Calculated properties

## ScCl$_3$ on Al/Sc-terminated Al$_3$Sc(111) in the presence of preadsorbed C$_2$H$_5$ (5.2 × 10¹⁴ cm⁻²), 1.16 nm² cell
rev-vdW-DF2 results
remark: this method missed its lab check on clean surfaces; it binds differently on the clean surface
coverage-induced change in adsorption energy from the clean surface (positive if weaker): 1.74 eV

## ferroelectric LN, $\mathrm{In_{Li}}$ defect
HSE results
remark: the host's gap is unsure
(2+/+) charge transition level below the CBM: 0.60 eV

## P diffusion along the (21-31) twin boundary in hcp Ru
r²SCAN results
remark: this method missed its lab check; may depend on the cell's width
vacancy-mediated migration barrier of substitutional P on Ru sites along [$\bar{1}$2$\bar{1}$$\bar{3}$], as an P–vacancy pair: 1.65 eV
migration barrier of the pair of substitutional P and a vacancy on Ru sites (in the plane, perpendicular to [-12-1-3]): 1.92 eV

## hydroxylated m-ZrO$_2$($\bar{1}$11) slab carrying 4.5 bridging OH groups per square nanometre, reaction O-H* + Zr(MeCp)2Me(OMe) → O-Zr(MeCp)2Me* + MeOH (first ligand exchange), 1.33 nm² cell
r2SCAN+rVV10 results
ZPE contribution to E$_a$ (from the adsorbed state): -0.12 eV
zero-point energy correction to the transition-state energy relative to the separated reactants: -0.10 eV
ΔE$_{ZPE}$ of reaction, separated products minus separated reactants: -0.04 eV

## In-Ga-Zn oxide (amorphous, 10:1:1 metal atomic ratio), O atom (neighbours In at 2.16 Å (which has 6 O), In at 2.16 Å (6 O), In at 2.18 Å (6 O), In at 2.19 Å (5 O); 3.65 Å from the defect) at an O vacancy (charge +2; the missing O was bonded to 2 In and 1 Ga; nearest metals Ga at 2.1 Å, In at 2.4 Å, In at 2.4 Å, Zn at 2.9 Å and In at 3.5 Å)
LAK on r2SCAN geometries results
remark: such values missed their lab check; a learned potential made the glass
electric quadrupole coupling constant C_Q of the O-17 nucleus: 0.41 MHz
electric-field-gradient (EFG) asymmetry η: 0.29

## anatase TiO2 with 1 Nd for Ti and 1 F for O in 16 formula units, lowest arrangement found, stress-free, space group P1, the ideal anatase cell's axes a ≤ b, single domain at 0 K and fixed strain
GGA-PBEsol results
remark: the same calculation in r2SCAN+rVV10 missed its lab check; the cell is polar, so this may be a frozen ferroelectric's response
isotropic average of the static dielectric tensor: 50.1
static k-value in the a direction: 52.6
static κ along the b axis: 66.9
static k value in the c direction: 30.7

## polar orthorhombic HfO$_2$ (space group Pca2_1) with 6.25% of the cations replaced by Si and 6.25% by Sn, stress-free, one quasi-random Hf28Si2Sn2O64 cell, uniform polarization reversal through the tetragonal structure
r2SCAN+rVV10 results
remark: the polar phase is strongly distorted; the tetragonal structure is distorted
average relative displacement of anions and cations on polarization reversal: 0.367 Å
effective charge per anion over the polarisation reversal path: -1.91 e

## adsorbed CH$_3$ on the Si-terminated tetragonal-phase MoSi$_2$(112) slab with a preadsorbed (CH$_3$)$_3$CN coverage of 2.4 nm⁻², 1.65 nm² cell
r2SCAN+rVV10//rev-vdW-DF2 results
remark: the same calculation in rev-vdW-DF2 missed its lab check on clean surfaces; the clean surface's cell may differ in width
coverage-induced change in adsorption energy from the clean surface (positive if weaker): 0.36 eV

## non-crystalline SiO$_2$ carrying 4.1 Si-CH$_3$ moieties per nm², etch step (*O)2Si(CH3)2 + HF(g) + H2O(g) → (*O)2SiF(CH3) + CH4(g) + H2O(g) (HF replacing CH3, with H2O as the proton's relay), at the Si that starts bonded to O at 1.64, O at 1.65, C at 1.84 and C at 1.85 Å, whose 1.85 Å bond breaks, 1.45 nm² cell
transition-state theory on RPBE//r2SCAN+rVV10 results
remark: r2SCAN+rVV10 missed its lab check on barriers; may include the release of crowding strain; one patch of a glass that a learned potential made; one site of one small amorphous model
log10(k/s⁻¹) for barrier crossing from the adsorbed state at 25 °C: -29.6
log10(k/s⁻¹) for barrier crossing from the adsorbed state at 250 °C: -12.5
log10(k/s⁻¹) for barrier crossing from the adsorbed state at 600 °C: -3.4

## amorphous Si3N4 with 4.3 NH2 and 4.3 NH per nm², etch step (*N)3Si(NH2) + HF(g) + NH3(g) → (*N)3SiF + NH3(g) + NH3(g) (HF replacing NH2, with NH3 as the proton's relay), at the Si that starts bonded to N at 1.73, N at 1.73, N at 1.79 and N at 1.79 Å, whose 1.73 Å bond breaks, 1.16 nm² cell
RPBE//r2SCAN+rVV10 results
remark: not checked against measurements; a proton is already shared or passed in the adsorbed state; one patch of a glass that a learned potential made; one site of one small amorphous model; the surface is metastable, as it has a lower form
E$_{coads}$ (both molecules before reaction, negative when bound): -0.65 eV

## aluminum nitride, $\mathrm{Ir_{Al}}$ defect, net spin 2 μB at charge -2 and 1 μB at charge -3, in a metastable form at charge -3
DD-r2SCAN results
(2−/3−) charge transition level above the VBM: 5.73 eV
(2−/3−) charge transition level below the CBM: 0.91 eV

## amorphous Si$_2$N$_2$O terminated with 1.7 NH$_2$, 3.4 OH and 3.4 NH per nm², I atom (bonded to Hf; accepting an H bond from N; one of 3 alike) of intact adsorbed HfI4, coverage 0.85 per nm²
r2SCAN+rVV10 results
remark: one small patch, and a learned potential made the glass; the surface is metastable, as it has a lower form; a bond of the surface opens
r(I-Hf): 2.81 Å
H···acceptor distance of the hydrogen bond accepted from N: 2.93 Å
z coordinate relative to the highest non-hydrogen atom of the slab without adsorbate: 1.0 Å

## gallium(III) nitride, ($\mathrm{Sc_{Ga}}$–$\mathrm{F_{i}}$) defect complex, in its lowest form at each charge
HSE results
remark: not checked against measurements
ΔE$_f$ (q = -1, E$_F$ = E$_{VBM}$) at a hydrostatic volume change ΔV/V$_0$ = -1.5%: 256 meV
ΔE$_f$ (q = -1, E$_F$ = E$_{VBM}$) at a hydrostatic volume change ΔV/V$_0$ = +1.5%: -249 meV
change in defect formation energy at -2% biaxial strain in the (001) plane for charge state -1, with the Fermi level at the VBM: 497 meV
change in defect formation energy at +2% biaxial strain in the (001) plane for charge state -1, with the Fermi level at the VBM: -641 meV
change in defect formation energy at -1% strain under uniaxial stress along [100] for charge state -1, most favorable orientation, Fermi level at the VBM: 42 meV
change in defect formation energy at +1% strain under uniaxial stress along [100] for charge state -1, most favorable orientation, Fermi level at the VBM: -126 meV

## tetragonal rutile stannic oxide, $\mathrm{C_{O}}$ defect, charge -1, C2v symmetry
PBEsol at r2SCAN's lattice results
average distance between the defect C atom and 3 neighboring Sn atoms: 2.070 Å

## complexation reaction [TeO(OH)$_2$(H$_2$O)$_2$] + C$_2$H$_4$O$_2$ → [Te(C$_2$H$_3$O$_2$)(OH)$_3$(H$_2$O)$_2$] in water, ligand, in any protonation state: acetate
r2SCAN-D4/SMD//B3LYP-D4 with 12 explicit outer waters results
remark: not checked against measurements, and ωB97M-V/SMD's mean absolute error on binding constants is 2.5 log units
log K at 25 °C: 2.0

## cubic silicon carbide (space group F$\bar{4}$3m), interstitial nitrogen at the 90° Shockley partial with an carbon core, Burgers vector 1/6⟨112⟩, line along ⟨110⟩, glide plane (111), core structure: glide set, with the double-period reconstruction, one defect per 12.3 Å of line
r²SCAN results
nearest-neighbour distance of N in the bulk, charge state +1: 1.32 Å
Löwdin atomic charge on N in the bulk (q = +1): -0.62 e
Hirshfeld magnetic moment of N in the bulk in charge state +1: 0.11 μB

## an extra Ir atom in amorphous silicon oxycarbide with 9% C and no H, mean over cells' lowest sites
PBEsol on r2SCAN geometries results
remark: not checked against measurements; the glass is a bond-switching model
(3+/2+) charge transition level above the VBM: 0.02 eV
(2+/+) charge transition level above the VBM: 0.13 eV

## amorphous Ni3Al, melt-quenched, begun with parallel moments
GGA-PBEsol results
remark: a learned potential made the glass
mass density: 7.47 g/cm3
volume change from the Pm-3m crystal with as many atoms (uncertain by 0.5 points or more): 4.0 %

## gas-phase protolysis Ta((CH3)3CN)(N(CH3)2)3 + CH3OH → Ta((CH3)3CN)(N(CH3)2)2(CH3O) + HN(CH3)2
ωB97M-V//ωB97X-D3(BJ) results
Eckart tunneling correction factor for the highest transition state at 100 °C: 1
Eckart tunneling correction factor for the highest transition state at 200 °C: 1
Eckart tunneling correction factor for the highest transition state at 300 °C: 1
Eckart tunneling correction factor for the highest transition state at 400 °C: 1

## clean Si(001)-(2×1) surface with Sb as the topmost atomic layer, reaction N (adatom) + Sb (top layer) → N (top layer) + Sb (adatom) (incorporation of an adatom), 2.36 nm² cell
r2SCAN+rVV10 results
average N-surface bond length for an adsorbed N atom: 2.02 Å

## the reaction Al(CH3)(Cp)* → Al(Cp)* + CH3* on Al-terminated NiAl(100)
harmonic transition-state theory on RPBE//rev-vdW-DF2 results
remark: an adsorbate's ring lies on the surface, and has nearly left its metal; the saddle is mainly another motion than the bond's breaking
base-10 logarithm of the forward reaction rate constant in s⁻¹ at 200 °C: 3.1
base-10 logarithm of the forward reaction rate constant in s⁻¹ at 300 °C: 4.6
base-10 logarithm of the forward reaction rate constant in s⁻¹ at 400 °C: 5.7
log10 of the reverse rate coefficient in s⁻¹ per surface site at 300 °C, for unit coverages of the reacting species: 2.8

## the aqueous cleavage of the W-N bond of WO2(OH)-NHWO2OH (a cluster model of the oxidised surface of a nitride of W) by HF with H3O⁺, 3 further explicit waters, etchant at 1 mol/L, its parts already together, a path on which the metal first binds the new group
PBE0-D3(BJ)/SMD//B3LYP-D4 results
remark: this method missed its lab check; the metal has fewer neighbors than in many solids, so may react far more easily than its film; the metal may hold too few waters; ωB97M-V's barriers on metals are below measured ones; forms with a further bridge, which can be much lower, were left out
Gibbs free energy of activation ΔG‡ at 25 °C for the greatest climb from the reactants or any previously reached minimum: 27.2 kJ mol⁻¹
log10 k (Eyring, per bond, k in s⁻¹, 25 °C, 1 M preassociated etchant): 8.0

## wet-chemical oxidation of the Ge-Ge bond in a Ge(OH)F$_2$-GeH$_3$ cluster representing germanium by aqueous HO$_2$⁻, 3 further explicit waters, etchant at 1 mol/L, multistep oxidation
PBE0-D3(BJ)/SMD//B3LYP-D4 results
remark: this method missed its lab check
ΔG$_{RC}$ relative to isolated reactants (T = 25 °C): -10.8 kJ mol⁻¹
Gibbs free energy change from the isolated reactants to the first transition state, where the germanium–oxygen bond forms and the germanium–germanium bond breaks, at 25 °C: 26.1 kJ mol⁻¹
intermediate-state free energy ΔG measured from the separate reactants at 25 °C (bond ruptured, nothing bound in its place): -22.1 kJ mol⁻¹
Gibbs energy of the second transition state relative to the separated reactants (Ge-O forms and O-O breaks, 25 °C): 41.6 kJ/mol
relative free energy of the product complex (PC) at 25 °C, with the sum of the isolated reactants set to zero: -401.7 kJ mol⁻¹

## amorphous indium-zinc oxide (2:1 In:Zn), Zn atom (bonded to 5 O; to 4 O without the defect; 2.40 Å from the defect) at interstitial H (charge -1; as a hydroxyl; nearest metals Zn at 2.4 Å, In at 2.5 Å, Zn at 2.8 Å, Zn at 2.8 Å and Zn at 2.9 Å)
r²SCAN results
remark: not checked against measurements; a learned potential made the glass; it may ionize in a larger cell; metals trap two of the electrons, and in HSE06 such forms are almost never as stable as charge +1; includes a lasting rearrangement of the glass; without the cell's charged background, about 0.2 eV higher per unit of positive charge; with the core hole its sign may differ
initial-state contribution to the Zn 1s binding energy shift from the average over Zn atoms in the defect-free film: 0.12 eV
initial-state zinc 1s core-electron binding energy minus that of the same atom without the defect: -0.13 eV

## hydroxylated α-Al2O3(0001), with 15.3 bridging OH per nm², reaction O-H* + O-SiH3* → (O)2SiH2* + H2 (later ligand exchange; following O-H* + SiH3(NiPr2) → O-SiH3* + HNiPr2; the grafted Si is bonded to one O of the surface), 1.37 nm² cell
ωB97M-V//r2SCAN+rVV10 results
remark: not checked against measurements
reaction energy to separated products at the most favorable site found: -0.32 eV

## amorphous In-Zn oxide (In:Zn = 1:1), Zn atom (bonded to 4 O; 3.91 Å from the defect) at an O vacancy (charge 0; the missing O was bonded to 1 In and 2 Zn; nearest metals Zn at 1.4 Å, Zn at 1.7 Å, In at 1.9 Å, Zn at 3.4 Å and Zn at 3.5 Å)
HSE06 on r2SCAN geometries results
remark: such values missed their lab check; a learned potential made the glass
⁶⁷Zn quadrupolar coupling constant C_Q: 23.2 MHz

## a shorted capacitor of wurtzite Ga0.67Sc0.33N (0001) between Cu(111) electrodes, 8 cation planes thick, ordered alloy with zigzag chains of the rarer cation, fcc Cu strained to fit the film, abrupt single-domain model
r2SCAN+rVV10 results
remark: not checked against measurements
polarization along the film normal for the mid-film geometry at zero electric field, with respect to the layered hexagonal structure: 114.9 μC/cm2
electric flux density at the center of the film: 115.0 μC/cm2
relative change in out-of-plane lattice spacing from bulk to film center at the same in-plane lattice: 0.1 %
average out-of-plane polar displacement of cations relative to anions in the bulk: 0.58 Å

## MoO$_2$Cl$_2$ adsorbed on O-precovered (11.8 nm⁻²) Si-terminated Mo$_3$Si(110), 1.35 nm² cell
RPBE//rev-vdW-DF2 results
remark: the same calculation in rev-vdW-DF2 missed its lab check on clean surfaces; the surface itself rearranges; the layer rearranges into a higher form than its reference, and a lower one may exist; it may split as it lands; the layer has a lower arrangement that the search missed
energy of adsorption (negative = exothermic): 0.61 eV
coverage-induced change in adsorption energy from the clean surface (positive if weaker): 1.58 eV

## hydroxylated wurtzite ZnO(0001) with a bridging OH density of 5.6 × 10¹⁴ cm⁻², surface Zn atom (bonded to 5 O; 1.1 Å below the adsorbate-free surface's top heavy atom) beside intact adsorbed N2H4, coverage 0.92 per nm²
r2SCAN on r2SCAN+rVV10 geometries results
remark: the slab has an unscreened polarization field; a bond of the surface opens
Bader atomic charge q(Zn) in the electronic ground state: 1.33 e
final-state Bader charge of Zn, including the core-hole charge: 1.91 e

## hexagonal osmium (space group P6$_3$/mmc), $\mathrm{Re_{Os}}$ defect
PBEsol on r2SCAN geometries results
remark: not checked against measurements
heat of solution of Re from bulk rhenium: -0.35 eV

## pristine (110) facet of Cu, ordered monolayer of the thiol C8H18S (R-SH → RS* + ½ H2, R = octyl), 3.72 molecules per nm², 1 per cell
BEEF-vdW on rev-vdW-DF2 geometries results
remark: this kind of calculation missed its lab check; without the metal adatoms that real thiolates bind; such changes were mostly too negative; a thicker slab binds a little more weakly
change in work function after coating (Δφ): -0.51 eV

## thermal ALD of Rh on Rh(100) from RhCp(CO)2, then O3, then H2, doses: 10 Pa for 2 s then 100 Pa for 10 s then 100 Pa for 10 s, with 5 s purges
a mean-field microkinetic model on rev-vdW-DF2 (worse than guessing on published processes) results
remark: this model missed its lab check; the precursor already loosens a ligand as it lands; the model has no sink for the precursor's carbon, so any that stays limits growth; no sign that the precursor is stable; saturation is unsure, as dense layers rebuild the surface; the precursor may go on decomposing, so the real window may end far lower; the film may be impure
maximum ALD window temperature in a 50–400 °C scan: 400 °C